Calculated properties

formula, symmetry, theory, "⟨dNN⟩ (Cd site, 3-fold coordination) [Å]"
Ba3Cd2P4, C2/m, PBEsol, 2.653